Relaxed structures from a DFT study of the gas-phase oxidative addition RhCl3 + HF → RhHCl3F

They can include metastable forms and fragments. Learned potentials proposed many of the starting structures.

A free molecule (3 Cl, 1 F, 1 H and 1 Rh atoms, triplet), relaxed in ωB97X-D3(BJ):
6
pbc="F F F"
Rh 0.03 0.266 0.156
Cl 0.589 0.211 -2.12
Cl -1.682 -0.507 -1.193
Cl -1.047 0.15 2.055
F 1.621 1.007 0.746
H 0.49 -1.127 0.357

A free molecule (3 Cl, 1 F, 1 H and 1 Rh atoms, singlet), relaxed in ωB97X-D3(BJ):
6
pbc="F F F"
Rh 0.049 0.296 0.109
Cl 0.641 -0.239 -2.098
Cl -1.662 -0.667 -1.14
Cl -1.118 0.587 1.93
F 1.654 1.073 0.606
H 0.436 -1.05 0.593

The reactants' complex (3 Cl, 1 F, 1 H and 1 Rh atoms, singlet), relaxed in ωB97X-D3(BJ):
6
pbc="F F F"
Rh -0.041 -0.694 0.222
Cl 0.997 0.37 -1.389
Cl -0.411 -2.595 -0.763
Cl -2.052 0.121 0.057
F 0.587 1.186 1.326
H 0.919 1.611 0.546
